Task: estimate the hybrid DFT (HSE06) result for Ba3Cu2Cd2As4 (P-3m1).
Answer: Debye temperature from elastic constants 261.2 K

Q: What does AM05 give for F2Fe2OPb2S2 (I4/mmm, No. 139) (at 6 GPa)?
A: The magnetization M is 0.82 Bohr magnetons per atom.

Q: What does DFT-PBEsol give for Cd6SSeTe4 (P3m1, No. 156)?
A: The C33 is 73.82 GPa, the C44 is 11.84 GPa, the ν (Hill average) is 0.358, the aggregate compressional wave velocity V_P is 3.328 km s⁻¹, the S-wave velocity of the polycrystalline material is 1.564 km s⁻¹ and the Debye temperature from elastic constants is 166.0 K.

Q: What does DFT-PBEsol give for NiAs-type PtSn (+0.75% (0001) biaxial strain) (remark: without LO-TO splitting)?
A: The highest optical phonon frequency at Γ is 192 1/cm.

Q: What does DFT-PBEsol give for AgAu2Mg2Y2Zn (P-4m2, No. 115)?
A: The DOS within ~0.2 eV of E_F is 0.588 states/eV per atom, the G_Hill is 23.57 GPa, the Hill-averaged Young's modulus is 64.62 GPa, the C11 is 118.6 GPa, the C12 is 59.73 GPa and the C13 is 71.42 GPa.

Task: estimate the DFT (r2SCAN) result for AsO8SbV2 (P2, No. 3).
Answer: reciprocal of the direction-averaged inverse hole effective mass 1.455 m_e

Task: estimate the PET-OMat-S (machine-learned potential) result for Y4RuCo (I422).
Answer: V/N 23.9 Å³/atom

Q: What does DFT (r2SCAN) give for BiNaSe2 (R3m, No. 160)?
A: The effective mass of electrons is 0.19 m_e.

Task: estimate the DFT-PBEsol result for Ca2FeN2 (C2/m, No. 12) (remark: not the ground state).
Answer: mean bond length at the Fe site for 3-fold coordination 1.820 Å

Task: estimate the DFT (r2SCAN) result for CdGa3 (P4/mmm).
Answer: DOS within ~0.2 eV of E_F 0.332 states/eV per atom and average Fermi velocity 14.26 10⁵ m/s

Q: What does DFT (LDA) give for SiCl3 (R-3) (at 6 GPa)?
A: The calculated direct band gap is 4.293 eV.

Q: What does LAK give for Pd2PtTi (Cmcm, No. 63)?
A: The DOS within ~0.2 eV of E_F is 0.320 states/eV per atom.

Q: What does PET-OMat-S (machine-learned potential) give for RbS2Y (P63/mmc, No. 194) (+0.75% (10-10) biaxial strain)?
A: The E(ε) − E(0) is 0.808 meV/atom and the mean in-plane stress σ_∥ (positive = tensile) is 0.623 GPa.

Q: What does DFT (r2SCAN) give for AgZrZn2 (P4/mmm)?
A: The calculated band gap is 0.00 eV.

Task: estimate the DFT (r2SCAN) result for O2Ra (C2/m, No. 12).
Answer: E_f -1.97 eV per atom

Task: estimate the MACE-MPA-0 (machine-learned potential) result for BGa3P4 (R3m, No. 160).
Answer: bulk modulus K 87 GPa